DFT results

Crystal; Symmetry; System; Functional; Mean density of states in a window of roughly ±0.2 eV centred on EF [states/eV per atom]
WC-type SeZr; #187; (11-20) surface, slab thickness = 10.6 Å; r2SCAN meta-GGA; 0.442